Computed values

With r²SCAN, we obtain for CuSc27N26 (Fm-3m) (no spin) a volume of 11.6 Å³ per atom.